{"compound": "TaSnSSe₃", "space_group": "P3m1", "system": "neutral tin-on-tantalum antisite defect (Sn_Ta), vs. pure elements, 24 atoms/cell", "method": "DFT (LDA)", "remark": "doubtful: it includes the strain energy of another functional's geometry", "E_f [eV]": 1.0}
{"compound": "TaRuCo2", "space_group": "I4/mmm", "system": "(100) surface, 9.2 Å film", "method": "DFT (LDA)", "WF [eV]": 4.8}
{"compound": "MoFeIr₆", "space_group": "P4/mmm", "system": "substitutional tungsten impurity at the molybdenum site (W_Mo), 1/4 substitution", "method": "DFT-r2SCAN", "remark": "not the ground state", "unit-cell edge length a [Å]": 3.845, "c-axis length [Å]": 7.664, "mean distance between the dopant and its 12 nearest neighbours [Å]": 2.712, "ΔV_atom/V_atom [%]": 0.095}
{"compound": "Zn₇S₄Se₃", "space_group": "Cm", "system": "neutral sulfur monovacancy (V_S) (site 1 of 4), periodic cell with 28 atoms", "method": "DFT-HSE06", "avg. 1NN radial relaxation around the defect (+ outward, − inward) [Å]": -0.203, "maximum atomic displacement in the host lattice [Å]": 0.553}
{"compound": "Ga5AlSb6", "space_group": "Pm", "system": "As substituting for Sb (site 5 of 6), 1 in 12", "method": "DFT-PBEsol", "ΔE_sub [eV]": -0.2}
{"compound": "K₄H₃F", "space_group": "Pm-3m", "system": "neutral hydrogen monovacancy (V_H), periodic cell with 32 atoms", "method": "DFT-r2SCAN", "total magnetization of the cell [μB]": 1, "largest atomic spin magnetic moment [μB]": 0.016}
{"compound": "HfZr₄In", "space_group": "P2/m", "method": "DFT-PBEsol", "θD^el [K]": 251.6}
{"compound": "MoIr₂", "space_group": "Pnma", "system": "(100)-oriented surface, 4.8 Å thick layer", "method": "GAM", "WF [eV]": 4.8}
{"compound": "Rh₂Pt", "space_group": "I4/mmm", "system": "(100)-oriented surface, 8.1 Å thick layer", "method": "DFT (LDA)", "WF [eV]": 5.3}
{"compound": "PtAg₃Zn₄", "space_group": "P4/mmm", "system": "(110)-oriented surface, 10.2 Å thick layer", "method": "DFT-r2SCAN", "computed E_gap [eV]": 0.0}
{"compound": "Zr₆C₃O₂", "space_group": "C2/m", "system": "(110)-oriented surface, 9.4 Å thick layer", "method": "DFT-PBEsol", "computed E_gap [eV]": 0.0}
{"compound": "FeCo5", "space_group": "P-62m", "system": "Zn substituting for Co (next to 10 Co and 2 Fe), 1 in 30", "method": "DFT-PBEsol", "unit-cell edge length a [Å]": 4.272, "c-axis length [Å]": 4.011, "mean distance between the dopant and its 12 nearest neighbours [Å]": 2.493, "ΔV_atom/V_atom [%]": 0.588}
{"compound": "2H-InAs", "experimental value": "InAs (zincblende, F-43m): electron mass 0.023 m_e (300 K)", "method": "DFT-HSE06", "CBM effective mass [m_e]": 0.02}
{"compound": "CaRuRhC₂", "space_group": "I-4m2", "method": "r2SCAN+SOC", "volume per atom [Å³ per atom]": 14}
{"compound": "Ta₂NiGe", "space_group": "P2₁/m", "system": "(001)-oriented surface, 13.1 Å thick layer", "method": "DFT-PBEsol", "density of states N(E) averaged over approximately EF ± 0.2 eV [states/eV per atom]": 0.752}
{"compound": "LaMnAl₁₁", "space_group": "P-1", "system": "substitutional nickel impurity at the aluminum site (Ni_Al) (next to 10 Al), 1/22 substitution", "method": "PET-OMat-S (machine-learned potential)", "ΔE_sub [eV]": -1.5}
{"compound": "La₃AgSiSe₇", "space_group": "P6₃", "system": "substitutional antimony impurity at the selenium site (Sb_Se) (site 1 of 3), 1/28 substitution", "method": "SevenNet-l3i5 (machine-learned potential)", "ΔE_sub [eV]": 2.0}
{"compound": "Fe₆Co₃PtNi₂", "space_group": "P4/mmm", "system": "substitutional palladium impurity at the nickel site (Pd_Ni), 25% Pd substitution", "method": "DFT-PBEsol", "density of states N(E) averaged over approximately EF ± 0.4 eV [states/eV per atom]": 0.956, "DOS spin polarization near EF [%]": -52.12, "total magnetization of the cell [μB]": 45.07, "largest atomic spin magnetic moment [μB]": 2.779}
{"compound": "In₂Al₃As₄Sb", "space_group": "Imm2", "method": "DFT-PBEsol", "CBM effective mass [m_e]": 0.05}
{"compound": "Ni6In2BiSb", "space_group": "P-6m2", "system": "neutral C interstitial, 30-atom cell, from the pure elements", "method": "r2SCAN+SOC", "remark": "doubtful: a reported test of magnetic order or of stability may not show what is said of it", "E_f [eV]": 0.5}
{"compound": "In₄N₃As", "space_group": "Pmm2", "system": "substitutional germanium impurity at the indium site (Ge_In) (next to 2 N), 1/16 substitution", "method": "DFT-HSE06", "density of states N(E) averaged over approximately EF ± 0.4 eV [states/eV per atom]": 0.065}
{"compound": "MoSn2", "space_group": "I4/mcm", "method": "DFT-r2SCAN", "unit-cell edge length a [Å]": 6.788, "c-axis length [Å]": 5.411}
{"compound": "Mg₃La₂Pd₂", "space_group": "C2/m", "system": "(100)-oriented surface, 4.8 Å thick layer", "method": "MACE-MPA-0 (machine-learned potential)", "γ_surf [J m⁻²]": 0.9}
{"compound": "K₂TlVSe₄", "space_group": "I-42m", "system": "(001)-oriented surface, 11.4 Å thick layer", "method": "BEEF-vdW", "E_vac − E_CBM [eV]": 4.6}